Computed values

crystal & space group & method & remark & ΔE_mix vs. P63/mmc Nb2Co3Al and P63/mmc Nb2Ni3Al [meV atom⁻¹] \\
\hline
Nb4CoNi5Al2 & Amm2, no. 38 & DFT (PBEsol) & doubtful: the cell and its end members may not have kept one structure & -4.361 \\
Nb4Co3Ni3Al2 & Pm, no. 6 & MACE-MPA-0 (machine-learned potential) & doubtful: the cell and its end members may not have kept one structure & -3.961 \\